LAK + Landauer transport predicts that Ag at the (11-23)[1-100] symmetric tilt grain boundary in hcp Ru (substituting for Ru, 3.63 solute atoms per nm²) (remark: the same calculation in r2SCAN missed its lab check on pure metals' clean boundaries; may not be converged) has a solute-induced increase in specific grain boundary resistance of 0.031 fΩ m², a RA of 0.688 fΩ m², a R̄ of 54.6 % and a Landauer conductance divided by cross-sectional area of 0.7931 ×10¹⁵ S/m².
HSE06-D3(BJ)//r2SCAN+rVV10 predicts that the reaction Zr* + 4 F* + iPrOH(g) → Zr vacancy + ZrF3(OiPr)(g) + HF(g) at a top Zr atom (originally bonded to 6 F) on ZrF$_{4}$(100) in the β phase (1.54 nm² slab cell) (remark: r2SCAN+rVV10 missed its lab check on which materials etch) has an energy change of the overall reaction per etched atom of 3.38 eV.
RPBE on r2SCAN geometries gives Ti impurity in NbN (P-6m2, #187) (chemical potentials bounded by the elemental phases or spontaneous vacancy formation, competing compounds not considered) (remark: the same calculation in r2SCAN missed its lab check) an equilibrium activation energy Q for diffusion via Nb vacancies in the Nb-rich limit, measured from its lowest-energy site of 5.71 eV and an equilibrium E$_{a}$ for Nb-vacancy-assisted diffusion from the ground-state site, N-rich of 3.80 eV.
r2SCAN+rVV10 gives monoclinic (P21/c) HfO$_{2}$ where V occupies 12.5% of the cation sites and N occupies 6.25% of the anion sites (stress-free, Hf$_{28}$V$_{4}$O$_{60}$N$_{4}$ SQS supercell, one configuration) (remark: not checked against measurements) an average high-frequency dielectric constant ε$_{∞}$ of 5.03.
LDA gives single layer SiGeS$_{2}$ of SnS type (upper: Si and S, lower: Ge and S) (zigzag-polarized form, at the polar phase's lattice) (remark: not checked against measurements; the gap closes away from the polar form, so it's sensitive to the k-mesh) a total energy with respect to the polar structure of 506.17 meV per 4-atom cell.
r2SCAN+rVV10 predicts that the etch step (*Ge)GeH3 + H2O(g) → *GeH + GeH3(OH)(g) (H2O breaking the last Ge-Ge back bond) on slab of Ge(111) whose top-layer atoms are each capped with one H (A$_{cell}$ = 1.25 nm²) has a zero-point vibrational energy (ZPVE) correction to the barrier height from the adsorbed state of 0.02 eV, a ZPE correction to the transition-state energy relative to the separated reactants of 0.08 eV, a ZPE correction to the reactant adsorption energy of 0.06 eV and a ΔE$_{ZPE}$ (separated reactants → separated products) of -0.02 eV.
ωB97X-D3(BJ) predicts that gaseous ZrPh(OMe)3⁺ (doublet, rearranged, cation of: trimethoxo(phenyl)zirconium) has a d$_{min}$(Zr–C) of 2.782 Å and a d$_{min}$(Zr–O) of 1.890 Å.
harmonic transition-state theory on rev-vdW-DF2 gives the dissociation of adsorbed MoOCl$_{4}$ into adsorbed MoCl$_{4}$ and O on Al-precovered Mo(110) (14.3 Al atoms per nm²) (slab cell with a surface area of 1.12 nm²) (remark: this method missed its lab check on clean surfaces' barriers; it may split as it lands; the saddle has no imaginary mode on a rigid slab; may be too fast, as any rise to the separated fragments isn't counted) a lg(k$_{fwd}$/s⁻¹) at 200 °C of 8.5, a lg(k$_{fwd}$/s⁻¹) at 300 °C of 9.2 and a lg(k$_{fwd}$/s⁻¹) at 400 °C of 9.7.
HSE06 gives a complex of H in an interstitial position and Y replacing Ti (H$_{\mathrm{i}}$–Y$_{\mathrm{Ti}}$) in anatase TiO$_{2}$ (I4$_{1}$/amd, #141) (charge +1, spin 1/2, about Cs symmetry, nucleus: O with 3 Ti at 1.92 to 2.00 Å, 2.67 Å from the atom with the most spin, mean of 2 alike) (remark: a lower, rearranged state exists; the sign means little, as η is near 1) a ¹⁷O quadrupolar coupling constant C$_{Q}$ of 1.17 MHz and an EFG asymmetry (V$_{xx}$ − V$_{yy}$)/V$_{zz}$ of 0.96.
HSE06 predicts that Ce replacing Hf (Ce$_{\mathrm{Hf}}$) in HfZrO$_{4}$ (P2$_{1}$, #4) (alloy with an ordered atomic arrangement) (remark: this charge state isn't settled) has a nearest-neighbour Ce–O distance, charge state -3 of 2.24 Å and an off-center displacement of Ce (charge state -3) of 0.25 Å.
LAK on r2SCAN geometries gives an O atom (bonded to 1 In, 1 Ga and 2 Zn; to 1 In, 1 Ga and 1 Zn without the defect; 2.96 Å from the defect) at an O vacancy with one H 2.7 Å away (charge -1; as H on metal; the missing O was bonded to 2 In and 1 Ga; the metals nearest to the vacant site are In at 1.5 Å, Ga at 1.7 Å, In at 2.9 Å, Zn at 3.2 Å and In at 3.3 Å) in amorphous In-Ga-Zn oxide (In:Ga:Zn = 3:1:1) (remark: such values missed their lab check; a learned potential made the glass; metals trap two of the electrons, and in HSE06 such forms are almost never as stable as charge +1; includes a lasting rearrangement of the glass) a NQCC C_Q for ¹⁷O of 4.38 MHz.
rev-vdW-DF2 gives the band of the twist of CH2 bonded to two C (the higher in wavenumber of 2 such; one mode per cell) at the reacting site after the step O-H* + SiMe3(NC4H8) → O-SiMe2(NC4H8)* + CH4 on α-cristobalite SiO2(101) with 4.9 single silanols per nm² (1.6 nm² cell) (remark: not checked against measurements; the product may have lower forms) a per-cell infrared absorption intensity for light polarized normal to the surface of 0.3 km/mol.
DD-PBE0 on HSE06 geometries gives a complex of C replacing N and B replacing Si (C$_{\mathrm{N}}$–B$_{\mathrm{Si}}$) in Si$_{2}$N$_{2}$O (Cmc2$_{1}$, #36) (charge -1, spin 1/2, about C1 symmetry, nucleus: O with 2 Si at 1.62 to 1.64 Å, 2.8 Å from the atom with the most spin) an isotropic part of the ¹⁷O hyperfine tensor of -21.4 MHz, an A$_{dip}$(¹⁷O) (A∥ = A$_{iso}$ + 2A_dip) of -2.72 MHz, a ¹⁷O quadrupolar coupling constant C$_{Q}$ of -5.36 MHz and a spin-up minus spin-down electron count in the atom's Voronoi cell of 0.020 electrons.
r²SCAN gives nitrogen vacancy (V_N) in the vicinity of the Al$_{2}$O$_{3}$/Al$_{0.25}$Ga$_{0.75}$N(0001) interface (distance from interface 1 4.0 Å, within Al$_{0.25}$Ga$_{0.75}$N, (0001) Ga-face in contact with Al$_{2}$O$_{3}$) (remark: one site in one model; a metastable level in HSE06; the same calculation in HSE06 missed its lab check) a +3/+2 CTL relative to the Al$_{0.25}$Ga$_{0.75}$N VBM of 0.01 eV and a +2/+1 CTL relative to the Al$_{0.25}$Ga$_{0.75}$N VBM of 0.07 eV.
PBEsol on HSE06 geometries gives S replacing C (S$_{\mathrm{C}}$) in 4H-SiC (4H polytype, charge +1, spin 1/2, on the hexagonal site of C, about Cs symmetry, nucleus: Si with 3 C at 1.84 Å and 1 S at 2.31 Å, with the most spin) (remark: the isotropic part lacks core polarization) a ²⁹Si isotropic hyperfine coupling constant of -38.5 MHz and an axial component b of the ²⁹Si hyperfine tensor (A∥ = a + 2b) of -23.6 MHz.
PBEsol (partly with r2SCAN force constants) + T-matrix and Boltzmann transport predicts that substitutional La (La$_{\mathrm{C}}$) in C (Fd-3m, #227) (charge-neutral paramagnetic centers with 1 unpaired electron, N$_{def}$ = 1×10^20 cm^-3) (remark: the same calculation in r2SCAN missed its lab check; leaves out scattering by the defect's spin or reorientation; rough, as its electronic state depends on the k-points; the force constants are rough; sensitive to a small gap between the defect's levels) has a lattice thermal conductivity κ$_{L}$ at 200 K of 467 W m-1 K-1, a lattice thermal conductivity κ$_{L}$ at 400 K of 352 W m-1 K-1 and a lattice thermal conductivity κ$_{L}$ at 600 K of 327 W m-1 K-1.